Simulation summary

We ran DFT (r2SCAN) on the (01-18) surface of Ag3PbF6 (R-3) and found that its surface energy per unit area is 0.21 J/m2. We ran DFT (r2SCAN) on the (011) surface of Sr5Ta2O10 (P21) (remark: perhaps lowered by a distortion) and found that its surface energy per unit area is 0.99 J/m2. When MgSnAsP(223̄) (Cc, monoclinic) is calculated with r2SCAN+rVV10, the surface energy per unit area is 0.86 J/m2. We ran DFT (r2SCAN) on Ti₂Ge₃(111) (Cmce, orthorhombic) and found that its surface energy per unit area is 1.30 J/m2. We ran DFT (r2SCAN) on Ca₃Nb₂O₈(011̄2) (R3̄m, rhombohedral) and found that its surface energy per unit area is 0.80 J/m2. When the (111) surface of CaRh3C (Pm-3m) is calculated with DFT (r2SCAN), the surface energy per unit area is 1.73 J/m2. We ran r2SCAN+rVV10 on InNb₃O₉(011) (Pc, monoclinic) and found that its surface energy per unit area is 1.23 J/m2. We ran r2SCAN+rVV10 on LaI₂Br(011) (Cmcm, orthorhombic) (remark: perhaps lowered by a distortion) and found that its surface energy per unit area is 0.23 J/m2. When the (40-1) surface of BaCu2Sn2 (C2/m) is calculated with r2SCAN+rVV10, the surface energy per unit area is 0.69 J/m2. When Fe₅Co₄(110) (I4/mmm, tetragonal) is calculated with DFT (r2SCAN), the surface energy per unit area is 2.60 J/m2. When RuMo₂Se₄(010) (P1̄, triclinic) is calculated with DFT (r2SCAN), the surface energy per unit area is 0.31 J/m2. We ran DFT (r2SCAN) on Y₁₂Ni₆In(310) (Im3̄, cubic) and found that its surface energy per unit area is 1.23 J/m2. When the (211) surface of Ti5Si4 (P41212) is calculated with DFT (r2SCAN), the surface energy per unit area is 2.18 J/m2. We ran r2SCAN+rVV10 on HgGa₄Sb₄Te(0001) (R3m, rhombohedral) (remark: may be polar) and found that its surface energy per unit area is 0.50 J/m2. When GeO(010) (P2₁2₁2₁, orthorhombic) is calculated with DFT (r2SCAN), the surface energy per unit area is 0.26 J/m2. When SiSe(101) (Pnma, orthorhombic) is calculated with r2SCAN+D4, the surface energy per unit area is 0.17 J/m2. When AgIn₃As₂Te₂(001) (P4̄m2, tetragonal) is calculated with r2SCAN+rVV10, the surface energy per unit area is 0.32 J/m2. We ran DFT (PBEsol) on the (311) surface of Mg2VRh5B2 (P4/mbm) and found that its surface energy per unit area is 2.34 J/m2. When Sc₂Pt₄Al₃(111) (Cmce, orthorhombic) is calculated with DFT (r2SCAN), the surface energy per unit area is 1.70 J/m2. When LN-type ZnTiO₃(101̄4) is calculated with DFT (r2SCAN), the surface energy per unit area is 1.26 J/m2. When hexagonal close-packed Ru(101̄2) is calculated with DFT (r2SCAN), the surface energy per unit area is 3.34 J/m2. We ran DFT (r2SCAN) on Zr₃Al₂N(100) (P4₁32, cubic) and found that its surface energy per unit area is 1.99 J/m2. When BiAlTeCl₄(101) (I4̄, tetragonal) is calculated with r2SCAN+rVV10, the surface energy per unit area is 0.18 J/m2. We ran DFT (r2SCAN) on CaNiIn₄(010) (Cmcm, orthorhombic) (spin-unpolarized) and found that its surface energy per unit area is 0.82 J/m2.